DFT results

With r2SCAN, we obtain for a two-dimensional structure of BiSbSe<sub>3</sub> (strained -2% along both in-plane axes) (remark: doubtful) an ionization energy of 5.66 eV.